{"formula": "fcc Ir", "sg": "Fm-3m", "xc": "PBE", "N(E) within ~0.2 eV of E_F [states/eV per atom]": 0.952, "mean magnitude of the group velocity on the Fermi surface [10⁵ m/s]": 7.671, "isotropic shear modulus μ (Hill approximation) [GPa]": 221.4, "VRH Young's modulus [GPa]": 548.8, "C11 [GPa]": 585.5, "C12 [GPa]": 233.3, "experiment": "shear modulus 221 GPa (fcc), Young's modulus 524 GPa (fcc), C11 600 GPa (single crystal, 294 K), C12 242 GPa (fcc, 298 K)"}
{"formula": "ordered InP₀.₂₅As₀.₂₅Sb₀.₅", "sg": "I4̄, tetragonal", "xc": "r2SCAN", "remark": "without LO-TO splitting", "highest Γ-point phonon frequency [cm^-1]": 299}
{"formula": "hexagonal Rb3Sb", "sg": "P63/mmc", "xc": "MACE-MPA-0 (machine-learned potential)", "remark": "without LO-TO splitting", "highest Γ-point phonon frequency [cm^-1]": 85}
{"formula": "Al1 In2 P2 Sb1", "sg": "Imm2, orthorhombic", "case": "-1% isotropic strain within the (001) plane", "xc": "PBEsol", "E_strained − E_unstrained [meV atom⁻¹]": 1.672, "average in-plane normal stress (+ tensile, − compressive) [GPa]": -0.903}
{"formula": "P2 Pb1 Si1", "sg": "P3m1, trigonal", "case": "under an applied pressure of 2 GPa", "xc": "LDA", "remark": "without LO-TO splitting", "highest Γ-point phonon frequency [cm^-1]": 525}
{"formula": "Sb2SeTe2", "case": "sheet, +3% biaxial strain in its plane", "xc": "PBEsol", "average distance from each atom to its closest neighbor [angstrom]": 2.962, "vertical distance between the top and bottom atoms [angstrom]": 7.005, "shortest Sb nearest-neighbour distance [angstrom]": 2.832, "distance from Sb to its farthest first-shell neighbor [angstrom]": 3.157}
{"formula": "TiTaO4", "sg": "Cmc21", "xc": "SevenNet-l3i5 (machine-learned potential)", "remark": "without LO-TO splitting", "highest Γ-point phonon frequency [cm^-1]": 892}
{"formula": "K2MgCrF6", "sg": "I4/mmm", "case": "at 5 GPa", "xc": "TASK", "largest atomic spin magnetic moment [μ_B]": 3.612}